| compound | case | functional | remark | result |
|---|---|---|---|---|
| In-Ga-Zn oxide (amorphous, 1:4:1 metal atomic ratio) | O atom (neighbours Ga at 1.90 Å (which has 6 O), Ga at 2.00 Å (6 O), In at 2.14 Å (5 O)), sample 2, generated by quenching, no defect introduced, smeared by 1 eV, energy axis anchored to the peak position measured for ZnO | r2SCAN with a full core hole | not checked against measurements; a learned potential made the glass | X-ray absorption cross-section σ at O K-edge peak 1 of 3 0.99 Mb; σ_peak (O K-edge, 2nd of 3 peaks) 1.05 Mb; maximum cross-section of the 3rd of 3 peaks in the O K-edge absorption spectrum 0.38 Mb |
| In-Ga-Zn oxide (amorphous, 3:2:1 metal atomic ratio) | O atom (neighbours Ga at 1.91 Å (which has 5 O), In at 2.08 Å (5 O), In at 2.12 Å (6 O)), sample 3, generated by quenching, no defect introduced, smeared by 1 eV, energy axis anchored to the peak position measured for ZnO | r2SCAN with a full core hole | not checked against measurements; a learned potential made the glass | X-ray absorption cross-section σ at O K-edge peak 1 of 3 1.13 Mb; σ_peak (O K-edge, 2nd of 3 peaks) 0.74 Mb; maximum cross-section of the 3rd of 3 peaks in the O K-edge absorption spectrum 0.38 Mb |
| amorphous In-Ga-Zn oxide (In:Ga:Zn = 1:1:4) | O atom (of a hydroxyl; neighbours Zn at 2.03 Å (which has 5 O), Zn at 2.06 Å (4 O), In at 2.33 Å (6 O); H at 0.997 Å; 1.0 Å from the defect) at interstitial H (charge +1; as a hydroxyl; nearest metals Zn at 2.4 Å, In at 2.5 Å, Zn at 2.5 Å, In at 2.6 Å and Zn at 2.7 Å), 1 eV broadening, energy scale calibrated to ZnO's measured peak | r2SCAN with half a core hole | not checked against measurements; a learned potential made the glass; includes a lasting rearrangement of the glass | σ_peak of the O K-edge absorption (single peak) 1.50 Mb |
| Ga₂O₃ in the amorphous phase | O atom (neighbours Ga at 1.90 Å (which has 5 O), Ga at 1.90 Å (5 O), Ga at 1.95 Å (6 O)), sample 8, generated by quenching, no defect introduced, smeared by 1 eV, energy axis anchored to the peak position measured for ZnO | r2SCAN with half a core hole | not checked against measurements; a learned potential made the glass | X-ray absorption cross-section σ at O K-edge peak 1 of 3 1.21 Mb; σ_peak (O K-edge, 2nd of 3 peaks) 1.02 Mb; maximum cross-section of the 3rd of 3 peaks in the O K-edge absorption spectrum 0.72 Mb |
| amorphous In-Zn oxide (In:Zn = 1:5) | O atom (of a hydroxyl; neighbours Zn at 1.99 Å (which has 4 O), Zn at 2.15 Å (4 O), Zn at 2.18 Å (5 O); H at 0.997 Å; 1.0 Å from the defect) at interstitial H (charge +1; as a hydroxyl; nearest metals Zn at 2.2 Å, Zn at 2.4 Å, Zn at 2.6 Å, Zn at 2.7 Å and In at 2.8 Å), 1 eV broadening, energy scale calibrated to ZnO's measured peak | LAK with a full core hole on r2SCAN geometries | not checked against measurements; a learned potential made the glass | X-ray absorption cross-section σ at O K-edge peak 1 of 2 1.48 Mb; σ_peak (O K-edge, 2nd of 2 peaks) 1.16 Mb |
| amorphous In-Ga-O with In:Ga = 2:1 | O atom (neighbours Ga at 1.93 Å (which has 4 O), In at 2.10 Å (6 O), In at 2.17 Å (6 O), In at 2.34 Å (7 O)), sample 4, generated by quenching, no defect introduced, smeared by 1 eV, energy axis anchored to the peak position measured for ZnO | r2SCAN with a full core hole | not checked against measurements; a learned potential made the glass | X-ray absorption cross-section σ at O K-edge peak 1 of 2 1.27 Mb; σ_peak (O K-edge, 2nd of 2 peaks) 1.13 Mb |
| amorphous Ga-Zn-O with Ga:Zn = 1:1 | O atom (neighbours Ga at 1.82 Å (which has 4 O), Ga at 1.83 Å (4 O), Zn at 1.93 Å (4 O)), sample 5, generated by quenching, no defect introduced, smeared by 1 eV, energy axis anchored to the peak position measured for ZnO | r2SCAN with half a core hole | not checked against measurements; a learned potential made the glass | X-ray absorption cross-section σ at O K-edge peak 1 of 2 1.13 Mb; σ_peak (O K-edge, 2nd of 2 peaks) 1.48 Mb |
| In-Ga-Zn oxide (amorphous, 1:2:1 metal atomic ratio) | O atom (neighbours Ga at 1.88 Å (which has 4 O), Zn at 1.98 Å (4 O), Zn at 2.04 Å (4 O), In at 2.48 Å (6 O)), sample 6, generated by quenching, no defect introduced, smeared by 1 eV, energy axis anchored to the peak position measured for ZnO | r2SCAN with half a core hole | not checked against measurements; a learned potential made the glass | σ_peak of the O K-edge absorption (single peak) 1.42 Mb |
| In-Ga-Zn oxide (amorphous, 1:3:2 metal atomic ratio) | O atom (neighbours Ga at 1.88 Å (which has 4 O), Ga at 1.96 Å (5 O), In at 2.20 Å (5 O), Zn at 2.37 Å (5 O)), sample 5, generated by quenching, no defect introduced, smeared by 1 eV, energy axis anchored to the peak position measured for ZnO | r2SCAN with a full core hole | not checked against measurements; a learned potential made the glass | X-ray absorption cross-section σ at O K-edge peak 1 of 3 1.12 Mb; σ_peak (O K-edge, 2nd of 3 peaks) 0.84 Mb; maximum cross-section of the 3rd of 3 peaks in the O K-edge absorption spectrum 0.75 Mb |
| amorphous Ga-Zn-O with Ga:Zn = 2:1 | O atom (neighbours Ga at 1.80 Å (which has 4 O), Zn at 2.03 Å (4 O), Zn at 2.06 Å (5 O), Zn at 2.14 Å (4 O)), sample 2, generated by quenching, no defect introduced, smeared by 1 eV, energy axis anchored to the peak position measured for ZnO | LAK with a full core hole on r2SCAN geometries | not checked against measurements; a learned potential made the glass | X-ray absorption cross-section σ at O K-edge peak 1 of 3 0.97 Mb; σ_peak (O K-edge, 2nd of 3 peaks) 0.92 Mb; maximum cross-section of the 3rd of 3 peaks in the O K-edge absorption spectrum 0.39 Mb |
| In-Ga-Zn oxide (amorphous, 2:1:2 metal atomic ratio) | O atom (neighbours Zn at 2.04 Å (which has 5 O), Zn at 2.04 Å (5 O), In at 2.11 Å (5 O), In at 2.13 Å (6 O)), sample 5, generated by quenching, no defect introduced, smeared by 1 eV, energy axis anchored to the peak position measured for ZnO | r2SCAN with a full core hole | not checked against measurements; a learned potential made the glass | X-ray absorption cross-section σ at O K-edge peak 1 of 4 0.87 Mb; σ_peak (O K-edge, 2nd of 4 peaks) 1.14 Mb; maximum cross-section of the 3rd of 4 peaks in the O K-edge absorption spectrum 0.63 Mb; maximum cross-section of the 4th of 4 peaks in the O K-edge absorption spectrum 0.43 Mb |
| a-InGaZnO₄ at a low density of 5.53 g/cm³ | O atom (of a hydroxyl; neighbours Zn at 1.98 Å (which has 4 O), In at 2.15 Å (5 O), In at 2.49 Å (6 O); H at 1.020 Å; 1.02 Å from the defect) at interstitial H (charge +1; as a hydroxyl; nearest metals Zn at 2.3 Å, Ga at 2.5 Å, In at 2.6 Å, Zn at 2.8 Å and In at 2.9 Å), convolved with a 1 eV broadening function, energies calibrated on the observed peak of ZnO | r2SCAN with a full core hole | not checked against measurements; a learned potential made the glass | X-ray absorption cross-section σ at O K-edge peak 1 of 3 0.79 Mb; σ_peak (O K-edge, 2nd of 3 peaks) 1.10 Mb; maximum cross-section of the 3rd of 3 peaks in the O K-edge absorption spectrum 1.13 Mb |
| amorphous Ga-Zn-O with Ga:Zn = 1:2 | O atom (neighbours Zn at 1.85 Å (which has 3 O), Zn at 1.94 Å (4 O), Zn at 1.99 Å (5 O), Zn at 2.48 Å (5 O)), sample 4, generated by quenching, no defect introduced, smeared by 1 eV, energy axis anchored to the peak position measured for ZnO | LAK with a full core hole on r2SCAN geometries | not checked against measurements; a learned potential made the glass | X-ray absorption cross-section σ at O K-edge peak 1 of 4 0.89 Mb; σ_peak (O K-edge, 2nd of 4 peaks) 1.00 Mb; maximum cross-section of the 3rd of 4 peaks in the O K-edge absorption spectrum 0.44 Mb; maximum cross-section of the 4th of 4 peaks in the O K-edge absorption spectrum 0.65 Mb |
| In-Ga-Zn oxide (amorphous, 1:3:6 metal atomic ratio) | O atom (of a hydroxyl; neighbours Zn at 2.01 Å (which has 4 O), Zn at 2.01 Å (4 O), Ga at 2.03 Å (5 O); H at 0.997 Å; 1.0 Å from the defect) at interstitial H (charge +1; as a hydroxyl; nearest metals Zn at 2.3 Å, Zn at 2.4 Å, Ga at 2.5 Å, Zn at 2.6 Å and Ga at 2.7 Å), convolved with a 1 eV broadening function, energies calibrated on the observed peak of ZnO | r2SCAN with a full core hole | not checked against measurements; a learned potential made the glass | X-ray absorption cross-section σ at O K-edge peak 1 of 2 0.91 Mb; σ_peak (O K-edge, 2nd of 2 peaks) 1.77 Mb |
| amorphous In-Ga oxide (In:Ga = 1:5) | O atom (of a hydroxyl; neighbours Ga at 1.84 Å (which has 4 O), In at 2.15 Å (6 O); H at 0.987 Å; 0.99 Å from the defect) at interstitial H (charge +1; as a hydroxyl; nearest metals Ga at 2.2 Å, Ga at 2.5 Å, In at 2.6 Å, Ga at 2.8 Å and Ga at 3.0 Å), 1 eV broadening, energy scale calibrated to ZnO's measured peak | r2SCAN with a full core hole | not checked against measurements; a learned potential made the glass | X-ray absorption cross-section σ at O K-edge peak 1 of 3 1.02 Mb; σ_peak (O K-edge, 2nd of 3 peaks) 1.48 Mb; maximum cross-section of the 3rd of 3 peaks in the O K-edge absorption spectrum 0.39 Mb |
| amorphous In-Zn-O with In:Zn = 5:1 | O atom (neighbours Zn at 1.89 Å (which has 4 O), In at 2.13 Å (6 O), In at 2.19 Å (6 O), In at 2.23 Å (5 O)), sample 5, generated by quenching, no defect introduced, smeared by 1 eV, energy axis anchored to the peak position measured for ZnO | r2SCAN with half a core hole | not checked against measurements; a learned potential made the glass | X-ray absorption cross-section σ at O K-edge peak 1 of 2 1.09 Mb; σ_peak (O K-edge, 2nd of 2 peaks) 1.03 Mb |
| amorphous In-Ga-Zn oxide (In:Ga:Zn = 10:1:1) | O atom (neighbours Zn at 2.05 Å (which has 4 O), In at 2.21 Å (5 O), In at 2.22 Å (5 O), In at 2.27 Å (5 O); 1.64 Å from the defect) at an O vacancy (charge +2; the missing O was bonded to 2 In and 1 Zn; nearest metals Zn at 1.9 Å, In at 2.2 Å, In at 2.3 Å, In at 3.2 Å and In at 3.5 Å), 1 eV broadening, energy scale calibrated to ZnO's measured peak | r2SCAN with half a core hole | not checked against measurements; a learned potential made the glass | X-ray absorption cross-section σ at O K-edge peak 1 of 2 1.19 Mb; σ_peak (O K-edge, 2nd of 2 peaks) 0.91 Mb |
| amorphous In-Zn-O with In:Zn = 1:2 | O atom (neighbours Zn at 2.00 Å (which has 4 O), Zn at 2.03 Å (5 O), In at 2.13 Å (5 O), In at 2.19 Å (5 O)), sample 3, generated by quenching, no defect introduced, smeared by 1 eV, energy axis anchored to the peak position measured for ZnO | r2SCAN with half a core hole | not checked against measurements; a learned potential made the glass | X-ray absorption cross-section σ at O K-edge peak 1 of 3 1.17 Mb; σ_peak (O K-edge, 2nd of 3 peaks) 0.94 Mb; maximum cross-section of the 3rd of 3 peaks in the O K-edge absorption spectrum 0.51 Mb |
| amorphous In-Zn-O with In:Zn = 2:1 | O atom (neighbours Zn at 2.04 Å (which has 4 O), In at 2.17 Å (5 O), In at 2.18 Å (5 O), In at 2.50 Å (5 O); 2.21 Å from the defect) at an O vacancy (charge +2; the missing O was bonded to 3 In and 1 Zn; nearest metals Zn at 2.1 Å, In at 2.4 Å, In at 2.5 Å, In at 3.0 Å and Zn at 3.7 Å), convolved with a 1 eV broadening function, energies calibrated on the observed peak of ZnO | r2SCAN with half a core hole | not checked against measurements; a learned potential made the glass; includes a lasting rearrangement of the glass | X-ray absorption cross-section σ at O K-edge peak 1 of 3 1.10 Mb; σ_peak (O K-edge, 2nd of 3 peaks) 0.97 Mb; maximum cross-section of the 3rd of 3 peaks in the O K-edge absorption spectrum 0.73 Mb |
| amorphous In-Ga-Zn oxide (In:Ga:Zn = 3:1:1) | O atom (neighbours Ga at 1.92 Å (which has 5 O), In at 2.08 Å (4 O), Zn at 2.09 Å (5 O), In at 2.22 Å (6 O)), defect-free, quenched sample 8, 1 eV broadening, energy scale calibrated to ZnO's measured peak | r2SCAN with a full core hole | not checked against measurements; a learned potential made the glass | X-ray absorption cross-section σ at O K-edge peak 1 of 3 1.17 Mb; σ_peak (O K-edge, 2nd of 3 peaks) 0.99 Mb; maximum cross-section of the 3rd of 3 peaks in the O K-edge absorption spectrum 0.50 Mb |
| amorphous In-Zn-O with In:Zn = 1:1 | O atom (neighbours Zn at 1.91 Å (which has 4 O), Zn at 2.00 Å (4 O), Zn at 2.01 Å (4 O), In at 2.13 Å (4 O); 2.89 Å from the defect) at an O vacancy (charge 0; the missing O was bonded to 1 In and 2 Zn; nearest metals Zn at 1.4 Å, Zn at 1.7 Å, In at 1.9 Å, Zn at 3.4 Å and Zn at 3.5 Å), convolved with a 1 eV broadening function, energies calibrated on the observed peak of ZnO | LAK with a full core hole on r2SCAN geometries | not checked against measurements; a learned potential made the glass | X-ray absorption cross-section σ at O K-edge peak 1 of 2 1.01 Mb; σ_peak (O K-edge, 2nd of 2 peaks) 0.96 Mb |
| In-Ga-Zn oxide (amorphous, 4:1:1 metal atomic ratio) | O atom (neighbours Ga at 1.79 Å (which has 4 O), In at 2.05 Å (5 O), In at 2.22 Å (6 O)), sample 5, generated by quenching, no defect introduced, smeared by 1 eV, energy axis anchored to the peak position measured for ZnO | r2SCAN with half a core hole | not checked against measurements; a learned potential made the glass | X-ray absorption cross-section σ at O K-edge peak 1 of 3 0.99 Mb; σ_peak (O K-edge, 2nd of 3 peaks) 0.89 Mb; maximum cross-section of the 3rd of 3 peaks in the O K-edge absorption spectrum 0.50 Mb |
| amorphous In2O3 | O atom (neighbours In at 2.20 Å (which has 6 O), In at 2.21 Å (6 O), In at 2.23 Å (6 O), In at 2.31 Å (6 O)), defect-free, quenched sample 6, 1 eV broadening, energy scale calibrated to ZnO's measured peak | r2SCAN with half a core hole | not checked against measurements; a learned potential made the glass | X-ray absorption cross-section σ at O K-edge peak 1 of 3 1.27 Mb; σ_peak (O K-edge, 2nd of 3 peaks) 1.08 Mb; maximum cross-section of the 3rd of 3 peaks in the O K-edge absorption spectrum 0.42 Mb |
| In-Ga-Zn oxide (amorphous, 2:1:3 metal atomic ratio) | O atom (neighbours Zn at 2.10 Å (which has 5 O), In at 2.19 Å (5 O), In at 2.21 Å (5 O), In at 2.48 Å (6 O), In at 2.53 Å (6 O)), sample 7, generated by quenching, no defect introduced, smeared by 1 eV, energy axis anchored to the peak position measured for ZnO | r2SCAN with a full core hole | not checked against measurements; a learned potential made the glass | σ_peak of the O K-edge absorption (single peak) 1.15 Mb |
| In-Ga-Zn oxide (amorphous, 2:2:1 metal atomic ratio) | O atom (neighbours Zn at 1.91 Å (which has 4 O), Zn at 1.95 Å (5 O), In at 2.05 Å (5 O)), no defects, quench no. 5, restructured to lower energy, spectral broadening 1 eV, energy calibration based on the experimental peak position of ZnO | r2SCAN with half a core hole | not checked against measurements; a learned potential made the glass | X-ray absorption cross-section σ at O K-edge peak 1 of 5 0.68 Mb; σ_peak (O K-edge, 2nd of 5 peaks) 0.93 Mb; maximum cross-section of the 3rd of 5 peaks in the O K-edge absorption spectrum 0.88 Mb; maximum cross-section of the 4th of 5 peaks in the O K-edge absorption spectrum 0.80 Mb; maximum cross-section of the 5th of 5 peaks in the O K-edge absorption spectrum 0.44 Mb |
| amorphous In-Ga-O with In:Ga = 1:1 | O atom (neighbours Ga at 2.00 Å (which has 6 O), Ga at 2.01 Å (5 O), In at 2.09 Å (4 O), In at 2.36 Å (6 O)), sample 6, generated by quenching, no defect introduced, smeared by 1 eV, energy axis anchored to the peak position measured for ZnO | LAK with a full core hole on r2SCAN geometries | not checked against measurements; a learned potential made the glass | X-ray absorption cross-section σ at O K-edge peak 1 of 3 0.98 Mb; σ_peak (O K-edge, 2nd of 3 peaks) 0.95 Mb; maximum cross-section of the 3rd of 3 peaks in the O K-edge absorption spectrum 0.48 Mb |
| amorphous In-Ga-O with In:Ga = 3:1 | O atom (neighbours Ga at 1.81 Å (which has 4 O), In at 2.09 Å (6 O), In at 2.13 Å (5 O)), sample 6, generated by quenching, no defect introduced, smeared by 1 eV, energy axis anchored to the peak position measured for ZnO | r2SCAN with a full core hole | not checked against measurements; a learned potential made the glass | X-ray absorption cross-section σ at O K-edge peak 1 of 5 1.32 Mb; σ_peak (O K-edge, 2nd of 5 peaks) 0.77 Mb; maximum cross-section of the 3rd of 5 peaks in the O K-edge absorption spectrum 0.80 Mb; maximum cross-section of the 4th of 5 peaks in the O K-edge absorption spectrum 0.51 Mb; maximum cross-section of the 5th of 5 peaks in the O K-edge absorption spectrum 0.49 Mb |
| amorphous Ga-Zn-O with Ga:Zn = 5:1 | O atom (neighbours Ga at 1.82 Å (which has 4 O), Ga at 1.83 Å (4 O), Zn at 2.11 Å (5 O); 2.65 Å from the defect) at an O vacancy (charge +2; the missing O was bonded to 3 Ga; nearest metals Ga at 2.3 Å, Ga at 2.3 Å, Ga at 2.6 Å, Ga at 2.8 Å and Ga at 3.5 Å), convolved with a 1 eV broadening function, energies calibrated on the observed peak of ZnO | r2SCAN with a full core hole | not checked against measurements; a learned potential made the glass | X-ray absorption cross-section σ at O K-edge peak 1 of 2 1.04 Mb; σ_peak (O K-edge, 2nd of 2 peaks) 0.57 Mb |
| amorphous In-Ga-Zn oxide (In:Ga:Zn = 2:3:1) | O atom (neighbours Ga at 1.83 Å (which has 4 O), In at 2.07 Å (6 O), In at 2.19 Å (5 O)), defect-free, quenched sample 6, 1 eV broadening, energy scale calibrated to ZnO's measured peak | LAK with a full core hole on r2SCAN geometries | not checked against measurements; a learned potential made the glass | X-ray absorption cross-section σ at O K-edge peak 1 of 4 1.01 Mb; σ_peak (O K-edge, 2nd of 4 peaks) 0.68 Mb; maximum cross-section of the 3rd of 4 peaks in the O K-edge absorption spectrum 0.52 Mb; maximum cross-section of the 4th of 4 peaks in the O K-edge absorption spectrum 0.49 Mb |